Simulation summary

At the PBEsol on HSE06 geometries level, Ag on Si's site in 3C-SiC (space group F-43m) (3C polytype, charge +1, spin 1, about C3v symmetry, nucleus: C with 3 Si at 1.88 Å and 1 Ag at 2.13 Å, 3.45 Å from the atom with the most spin) shows an A_iso(¹³C) of -0.05 MHz, a ¹³C anisotropic hyperfine parameter b (A∥ = a + 2b) of -0.51 MHz and an integrated spin magnetization in the atom's Voronoi volume of 0.040 electrons. According to HSE06, O at a substitutional site neighboring Mg at a substitutional site in cubic diamond (C) (charge +2, spin 1, about C3v symmetry, nucleus: C with 4 C at 1.52 to 1.55 Å, 2.32 Å from the atom with the most spin, mean of 3 alike) has an A_iso(¹³C) of 12.1 MHz, a ¹³C anisotropic hyperfine parameter b (A∥ = a + 2b) of 2.58 MHz, an integrated spin magnetization in the atom's Voronoi volume of 0.037 electrons, a spin-up minus spin-down s occupation in the atom's PAW sphere of 0.004 electrons and an atomic p spin population ρp (PAW sphere) of 0.025 electrons.